First-principles data

GaAlNP (P3m1), (11-20) surface, 5.3 Å film; r2SCAN (remark: doubtful: it includes the strain energy of another functional's geometry); surface energy σ 0.8 J m⁻²
hcp K (0001) surface (P6_3/mmc), 7.8 Å film; PET-OMAD-S (machine-learned potential); surface energy σ 0.1 J m⁻²; vs expt.: K (bcc, Im-3m): mean surface energy 0.149 J/m²